Calculated properties

Within PBEsol, zinc incorporated on the iron sublattice (site 2 of 2) in trigonal Fe4Ir7Ni in #164 (doped with 25% zinc) is found to have a unit-cell parameter a of 2.674 Å, a cell parameter along the c axis of 25.34 Å, a mean distance between the dopant and its 12 nearest neighbours of 2.670 Å and a relative variation of the volume per atom of 1.268 %.
monoclinic Au8CuGe2(010) surface in #12 (slab thickness = 10.6 Å) was studied in LDA, where its mean density of states in a window of roughly ±0.2 eV centred on EF equals 0.360 states/eV per atom.
Within PBEsol, the (11-20) surface of CsClF6 in R-3m (5.7 Å film) is found to have a γ_surf of 0.08 J m⁻².
Neutral copper at an interstitial site in triclinic GaPO2S2 in #1 (36-atom simulation cell) was studied in r²SCAN, where its M_tot per cell equals 1 μ_B and its maximum atom-resolved spin moment equals 0.149 μ_B.
BiCoO3 in Pnma was studied in r2SCAN+rVV10, where its ΔEf equals -1.29 eV/atom.
A sheet of LiCN4H2O in P-1 (1 layer) was studied in r2SCAN+D4 (remark: doubtful), where its electron effective mass m* equals 5.12 mₑ.
Within PBEsol, FeNi5B4 in C2/m is found to have a mean density of states in a window of roughly ±0.4 eV centred on EF of 0.543 states/eV per atom, a spin polarization near EF of -14.95 % and a maximum atom-resolved spin moment of 1.570 μ_B.
Within r²SCAN, aluminum incorporated on the boron sublattice in tetragonal dinickel boride in #140 (doped with 6.25% aluminum) is found to have a unit-cell parameter a of 4.971 Å, a cell parameter along the c axis of 4.236 Å, a mean distance between the dopant and its 10 nearest neighbours of 2.257 Å and a relative variation of the volume per atom of 2.312 %.
Within HSE06, Sb substituting for Si in Co2FeSi in Fm-3m (1 in 8) (remark: doubtful) is found to have a spin polarization near EF of 99.83 %.
Within PBEsol, tetragonal thulium orthovanadate(100) surface in #141 (slab thickness = 3.5 Å) is found to have a maximum atom-resolved spin moment of 1.785 μ_B.
Se substituting for Te (site 5 of 5) in La2Te5 in P21/m (1 in 20) was studied in r2SCAN+D3(BJ), where its ΔE_sub equals 0.14 eV.
Within MACE-MPA-0 (machine-learned potential), a neutral Sn vacancy (4-fold site) in Ca2Pt4ZnSn3 in P-4m2 (30-atom cell, from the pure elements) is found to have a defect formation enthalpy ΔHf of 2.31 eV.
Within LDA, rhombohedral Y2BiTe in #166 (remark: doubtful: it includes the strain energy of another functional's geometry) is found to have a ΔEf of -1.19 eV/atom.
A (001)-cut slab of TiNiAl2 (approximately 12 Å thick, indexed in the unit cell of the ordered structure) was studied in LDA, where its vacuum work function equals 4.06 eV.
Within SG4, triclinic Zn4Si4Bi6SbP in #1 is found to have a Zn2Si2Bi3Sb–Zn2Si2Bi3P mixing energy (C2 endmembers as reference) of 7.572 meV atom⁻¹.
monoclinic Tl2TeCl2Br4(110) surface in #12 (slab thickness = 11.9 Å) was studied in r²SCAN, where its VBM depth below vacuum equals 6.71 eV.
Within HSE06, Pt substituting for Al (site 2 of 2) in D022 TaAl3 in I4/mmm (1 in 27) (remark: doubtful) is found to have a ΔE_sub of -0.98 eV.
Pb2Si5Ge3O18 in Pm was studied in BEEF-vdW (remark: doubtful: it includes the strain energy of another functional's geometry), where its PbSi4O9–PbGe4O9 mixing energy (P-6c2 endmembers as reference) equals 22.02 meV atom⁻¹.
Within HSE06, hexagonal Cd3S2Te(10-10) surface in #186 (slab thickness = 7.4 Å) is found to have a VBM depth below vacuum of 5.62 eV.
monoclinic Nb6Co2BiSb in #6 was studied in PBEsol, where its mean density of states in a window of roughly ±0.4 eV centred on EF equals 0.809 states/eV per atom, its G_Hill equals 59.54 GPa, its aggregate Young's modulus Y (VRH) equals 158.4 GPa, its max. Γ phonon freq. (computed cell) equals 330.7 1/cm, its Nb3CoBi–Nb3CoSb mixing energy (P21/m endmembers as reference) equals 2.496 meV atom⁻¹ and its Voigt-Reuss-Hill Poisson ratio ν_VRH equals 0.330.
Within PBEsol+DMFT, tetragonal TiPt8 in #139 is found to have a largest local d moment surviving at long times in the paramagnet of 0.021 μ_B and a largest instantaneous d-shell magnetic moment of 1.544 μ_B.
Within HSE06, L12 trinickel aluminide(311) surface (slab thickness = 6.4 Å) is found to have a mean density of states in a window of roughly ±0.2 eV centred on EF of 0.266 states/eV per atom, a spin polarization near EF of 30.00 % and a maximum atom-resolved spin moment of 0.886 μ_B.
Within HSE06, monoclinic In8Al4P6Sb3As3 in #8 is found to have a theoretical bandgap energy of 0.70 eV.
A neutral copper antisite on the phosphorus site (5-fold site) in monoclinic copper diphosphide in #14 (24-atom supercell, Cu-rich conditions) was studied in LDA, where its defect formation enthalpy ΔHf equals 1.92 eV.